pristine α-Al₂O₃(1-102), C atom (bonded to H, N and C; one of 2 alike) of intact adsorbed pyridine, θ = 0.82 nm⁻²
functional: r2SCAN+rVV10
length of the C–H bond: 1.09 Å
length of the C–N bond: 1.34 Å
d_C-C: 1.38 Å
z − z(top heavy atom of the adsorbate-free surface): 2.1 Å

low-cristobalite SiO₂ (101) facet terminated by single silanols at 4.9/nm², C atom (in C10H26MoN3O; bonded to 3 H and C; one of 6 alike) of the adsorbed product of the step O-Mo(NtBu)2(NMe2)* + H2O → O-Mo(NtBu)(NHtBu)(NMe2)(OH)* (earlier: Mo(NtBu)2(NMe2)2 binds at O-H and loses NMe2 as HNMe2), θ = 0.61 nm⁻²
functional: r2SCAN+rVV10
remark: the product may have lower forms
length of the C–H bond: 1.09 Å
d_C-C: 1.52 Å
z − z(top heavy atom of the adsorbate-free surface): 4.9 Å

surface-hydroxylated m-HfO₂(001) (7.6 OH_br/nm²), C atom (in C11H24N3Zr; bonded to H and 2 C; one of 4 alike) of reacted ZrCp(NMe2)3 (turned into C11H24N3Zr (with H from the slab, on Hf and O)), θ = 0.95 nm⁻²
functional: r2SCAN+rVV10
remark: other products may be lower
length of the C–H bond: 1.08 Å
smallest bond length d(C–C): 1.38 Å
maximum C–C bond length: 1.45 Å
z − z(top heavy atom of the adsorbate-free surface): 1.7 Å

2×1-reconstructed Si(100) slab with both atoms of every dimer singly F-terminated, C atom (in C4H10Al; bonded to 2 H, C and Al; one of 2 alike) of reacted AlEt3 (split into C4H10AlF (with F from the slab, on F) and C2H5 (on Si)), θ = 0.85 nm⁻²
functional: r2SCAN+rVV10
remark: other products may be lower
length of the C–H bond: 1.10 Å
d_C-C: 1.54 Å
length of the C–Al bond: 1.94 Å
z − z(top heavy atom of the adsorbate-free surface): 1.1 Å

bare Ir(111) slab, C atom (in C5H7CuO2; bonded to H and 2 C) of the adsorbed product of the step Cu(acac)2 → Cu(acac)* + acac*, θ = 0.98 nm⁻²
functional: r2SCAN+rVV10
remark: the product may have lower forms
length of the C–H bond: 1.08 Å
d_C-C: 1.40 Å
z − z(top heavy atom of the adsorbate-free surface): 5.0 Å

clean TiN(100) slab, C atom (bonded to 3 H and F) of intact adsorbed CH3F, θ = 0.86 nm⁻²
functional: r2SCAN+rVV10
length of the C–H bond: 1.09 Å
length of the C–F bond: 1.41 Å
z − z(top heavy atom of the adsorbate-free surface): 3.0 Å

bare Pt(111) slab, C atom (in C5H5Co; bonded to H, 2 C and Co; one of 5 alike) of the adsorbed product of the step Co(C5H5)(CO)* → Co(C5H5)* + CO* (earlier: CoCp(CO)2 dissociates at its bond to CO), θ = 0.94 nm⁻²
functional: r2SCAN+rVV10
remark: the program warned about the relaxation's electronic state; the product may have lower forms
length of the C–H bond: 1.08 Å
smallest bond length d(C–C): 1.42 Å
maximum C–C bond length: 1.43 Å
length of the C–Co bond: 2.05 Å
z − z(top heavy atom of the adsorbate-free surface): 3.5 Å